Calculated properties

With r2SCAN, we obtain for crystalline RuTa on amorphous HfO2 with 4.5 O/nm² between them (remark: a learned potential made the glass; this method failed its lab check) an effective work function of 4.388 eV.

With r2SCAN, we obtain for largely disordered ReZr on amorphous HfO2 with 4.5 O/nm² between them (remark: a learned potential made the glass; this method failed its lab check) an effective work function of 3.815 eV.

Calculations on a crystalline NbC electrode on amorphous HfO2, with 2 interfacial O atoms per nm² with r2SCAN (remark: a learned potential made the glass; this method failed its lab check) yield an effective work function of 5.023 eV.

With r2SCAN, we obtain for In3Pt on amorphous HfO2 (remark: a learned potential made the glass; this method failed a lab check: effective work function on HfO₂) an effective work function of 4.033 eV.

With r2SCAN, we obtain for largely disordered BaNb on amorphous HfO2 with 2 O/nm² between them (remark: a learned potential made the glass; this method failed its lab check) an effective work function of 3.249 eV.

Calculations on a crystalline Ta3TiC4 electrode on amorphous HfO2 with r2SCAN (remark: a learned potential made the glass; this method failed its lab check) yield an effective work function of 3.885 eV.

With r2SCAN, we obtain for crystalline MoZr on amorphous Al2O3 with 4.5 O/nm² between them (remark: a learned potential made the glass; this method failed its lab check) an effective work function of 3.868 eV.

With r2SCAN, we obtain for a crystalline Nb electrode on amorphous Al2O3, with 2 interfacial O atoms per nm² (remark: a learned potential made the glass; this method failed its lab check) an effective work function of 3.891 eV.

Calculations on an Ag3Ir electrode on amorphous SiO2 with r2SCAN (remark: a learned potential made the glass) yield an effective work function of 3.983 eV, a separated-electrode WF of 4.167 eV and a rigid work of separation of 0.185 J/m^2.

Calculations on a crystalline TiAlN2 electrode on amorphous ZrO2 with r2SCAN (remark: a learned potential made the glass; this method failed its lab check) yield an effective work function of 3.449 eV.

Calculations on a Hf3Ti electrode on amorphous ZrO2 with r2SCAN (remark: a learned potential made the glass; this method failed a lab check: effective work function on HfO₂) yield an effective work function of 3.742 eV.

With r2SCAN, we obtain for InOs on amorphous ZrO2 (remark: a learned potential made the glass; this method failed a lab check: effective work function on HfO₂) an effective work function of 3.983 eV.

Calculations on a Nb3Ti electrode on amorphous HfSiO4 with r2SCAN (remark: a learned potential made the glass; this method failed a lab check: effective work function on HfO₂) yield an effective work function of 3.979 eV.

Calculations on a FeRe electrode on amorphous SiO2 with r2SCAN (remark: a learned potential made the glass) yield an effective work function of 4.083 eV, a separated-electrode WF of 4.277 eV and a rigid work of separation of 1.213 J/m^2.

With r2SCAN, we obtain for an In3Pt electrode on amorphous SiO2 (remark: a learned potential made the glass) an effective work function of 3.995 eV, a separated-electrode WF of 4.019 eV and a rigid work of separation of 0.073 J/m^2.

With r2SCAN, we obtain for a crystalline Hf3TiN4 electrode on amorphous ZrO2, with 4.5 interfacial O atoms per nm² (remark: a learned potential made the glass; this method failed its lab check) an effective work function of 3.919 eV.

With r2SCAN, we obtain for a largely disordered CaW electrode on amorphous Al2O3, with 2 interfacial O atoms per nm² (remark: a learned potential made the glass; this method failed its lab check) an effective work function of 3.264 eV.

With r2SCAN, we obtain for a V3Ca electrode on amorphous HfO2 (remark: a learned potential made the glass; this method failed a lab check: effective work function on HfO₂) an effective work function of 3.270 eV.

With r2SCAN, we obtain for a crystalline OsZn electrode on amorphous HfSiO4 (remark: a learned potential made the glass; this method failed its lab check) an effective work function of 4.933 eV.

Calculations on a crystalline NbYC2 electrode on amorphous HfSiO4 with r2SCAN (remark: a learned potential made the glass; this method failed its lab check) yield an effective work function of 3.866 eV.

With r2SCAN, we obtain for a largely disordered Zn3Al electrode on amorphous HfSiO4, with 7 interfacial O atoms per nm² (remark: a learned potential made the glass; this method failed its lab check) an effective work function of 4.324 eV.

Calculations on Pt3Ca on amorphous SiO2 with r2SCAN (remark: a learned potential made the glass) yield an effective work function of 3.467 eV, a separated-electrode WF of 2.740 eV and a rigid work of separation of 1.225 J/m^2.

With r2SCAN, we obtain for Sr on amorphous SiO2 (remark: a learned potential made the glass) an effective work function of 2.784 eV and a separated-electrode WF of 2.555 eV.

Calculations on a largely disordered Mg electrode on amorphous HfSiO4, with 7 interfacial O atoms per nm² with r2SCAN (remark: a learned potential made the glass; this method failed its lab check) yield an effective work function of 3.836 eV.